Computed values

An O atom (neighbours Ga at 1.88 Å (which has 4 O), Zn at 1.93 Å (4 O), Zn at 2.08 Å (4 O), Zn at 2.11 Å (4 O); 2.5 Å from the defect) at an O vacancy (charge +2; the missing O was bonded to 1 In, 1 Ga and 2 Zn; nearest metals Zn at 2.1 Å, In at 2.2 Å, Zn at 2.3 Å, Ga at 2.6 Å and Ga at 3.6 Å) in InGaZnO4 quenched into the amorphous state at 3 K ps⁻¹ was studied in HSE06 on r²SCAN geometries (remark: such values missed their lab check; a learned potential made the glass; includes a lasting rearrangement of the glass; the sign means little, as η is near 1), where its C_Q (e²qQ/h) of ¹⁷O equals -3.27 MHz and its EFG asymmetry parameter η equals 0.84.